Simulation summary

A C atom (bonded to 2 H and C, and to O of the surface) of intact adsorbed C2H4 on pristine am-InGaZnO<sub>4</sub> surface (coverage 0.86 per nm²) was studied in PBEsol ΔSCF on r2SCAN+rVV10 geometries (remark: not checked against measurements; one small patch, and a learned potential made the glass; a bond of the surface opens), where its C 1s core-level shift with respect to C bound to 2 H and another C in gaseous C<sub>2</sub>H<sub>4</sub> equals 0.64 eV.
A substitutional Sb impurity at the N site (SbN) in AlN (charge 0, atom: Al with 3 N at 1.87 Å and 1 Sb at 2.36 Å, 2.4 Å from the defect) was studied in r2SCAN, where its net Bader charge on Al in the ground state equals 2.32 e and its defect-induced change in the Bader charge on aluminum equals -0.08 e.
Within HSE06 (partly with r2SCAN force constants) + T-matrix and Boltzmann transport, B at an interstitial site (B<sub>i</sub>) in Ge (charge +1, no free-carrier scattering, 1e20 defects/cm³) (remark: the same calculation in r2SCAN missed its lab check on dopants that give free carriers; from a small supercell, whose images affect the defect strongly) is found to have an average phonon-defect scattering rate at 0.5 THz of 0.0050 ns⁻¹, an average phonon-defect scattering rate at 1 THz of 0.13 ns⁻¹, an average phonon-defect scattering rate at 1.5 THz of 1.5 ns⁻¹, an average phonon-defect scattering rate at 2 THz of 36 ns⁻¹, an average phonon-defect scattering rate at 3 THz of 100 ns⁻¹ and an average phonon-defect scattering rate at 4 THz of 87 ns⁻¹.
Within rev-vdW-DF2//r2SCAN+rVV10, the reaction Sn (second layer) + Si (top layer) → Sn (top layer) + Si (second layer) (direct exchange between the top two layers; the two bonded atoms swap places directly, with no adatom or vacancy to help) on clean silicon (001) 2×1 surface under an equibiaxial in-plane strain of −1.5% (2.29 nm² cell) (remark: not checked against measurements; a bare dimer is flat rather than buckled in some state; a spin crossing wasn't calculated; a structure isn't fully relaxed; its electronic state is in doubt) is found to have an E<sub>act</sub> of 0.67 eV, a barrier for the back reaction out of an intermediate of 1.21 eV and a ΔE‡_overall, largest rise from any state to a subsequent one of 0.88 eV.
Within r2SCAN+rVV10, a free-standing (111) film of 5 cation layers cut from rhombohedral (R3) HfO2 (indexed on a 5.1 × 5.1 × 5.1 Å cell, with 2 H2O taken up on each face per 44 Å² cell, faces named by its polarization as cut) (remark: not checked against measurements; the film left that phase as it relaxed, and what it became depends on the search) is found to have an average M–O_3c bond length on the positive polar face of 2.10 Å, a ⟨q<sub>Bader</sub>⟩ of O_3c at the positive polar surface of -1.32 e, an average M–O_4c bond length on the positive polar face of 2.24 Å, a ⟨q<sub>Bader</sub>⟩ of O_4c at the positive polar surface of -1.37 e, a mean bond distance of OH with 1 neighboring cation at the surface with positive polarization charge of 2.02 Å and a mean q<sub>Bader</sub> of OH bound to 1 cation (P+ surface) of -0.66 e.
Within HSE06 on r2SCAN geometries, an O atom (bonded to 1 In, 1 Ga and 2 Zn; 2.87 Å from the defect) at interstitial H (charge +1; as a hydroxyl; nearest metals Ga at 2.5 Å, Zn at 2.5 Å, Zn at 2.6 Å, Zn at 2.7 Å and In at 2.8 Å) in a-In–Ga–Zn–O with cation ratio In:Ga:Zn = 1:1:4 (remark: such values missed their lab check; a learned potential made the glass) is found to have an oxygen-17 quadrupolar coupling C_Q of 2.10 MHz.
Within RPBE, Pd<sub>5</sub>ZnP in P4/mmm is found to have a cell parameter a of 3.9571 Å and a c-axis length of 6.9321 Å.
Within rev-vdW-DF2, the reaction AlCpI* → AlI* + (Cp)* on Al-terminated γ-TiAl(110) (remark: this method missed its lab check) is found to have an activation barrier relative to the adsorbed reactant of 0.38 eV.
Within B2GP-PLYP-D3(BJ)//ωB97X-D3(BJ), loss of a neutral Hf atom on electron ionization of gaseous Hf(SH) to leave SH⁺ and 2 free electrons (remark: not checked against measurements; spin-contaminated; an atom's spin-orbit lowering may be too small; the neutral has a lower form) is found to have a 0 K thermochemical limit for the reaction of 14.09 eV.
Within transition-state theory on ωB97M-V//r2SCAN+rVV10, the reaction Ge2H6 → GeH2(GeH3)* + H* (opening one of the surface's Si-O bonds) on dried a-SiO<sub>2</sub> substrate with strained Si exposed at the surface and free OH at 1.4 groups/nm² (1.45 nm² cell, gas at 10 Pa) (remark: r2SCAN+rVV10 missed its lab check on sticking probabilities; one patch of a glass that a learned potential made; the slab has a lower form) is found to have an Arrhenius activation energy referenced to the adsorbed state at 250 °C of 0.68 eV, a log10 of the surface reaction rate constant relative to the adsorbed state, k in s⁻¹, T = 250 °C of 4.6, a common logarithm of the rate coefficient for the reverse process (per second) at 250 °C of 0.9 and a log10(r<sub>fwd</sub> / s⁻¹) per site at 250 °C, reverse reaction neglected of -2.5.
Within ωB97X-D3(BJ), gaseous CHF2OCH3⁺ (doublet, cation of: difluoromethyl methyl ether) is found to have a zero point energy (ZPE) of 1.682 eV.
The reaction OctPO3H2 → C8H18O3P* + H* (by O-H scission; OctPO3H2 = octylphosphonic acid) on clean Cu(111) (1.48 nm² cell, gas at 10 Pa) was studied in transition-state theory on r2SCAN+rVV10 (remark: this method missed its lab check on sticking probabilities; assumes that the H is carried off; crowded by its periodic images), where its log10 of net reaction events per site per second at 150 °C, disregarding competing reactions equals 4.3, its log10 of net reaction events per site per second at 250 °C, disregarding competing reactions equals 4.2, its log10 of net reaction events per site per second at 350 °C, disregarding competing reactions equals 4.2 and its log10 of net reaction events per site per second at 450 °C, disregarding competing reactions equals 4.1.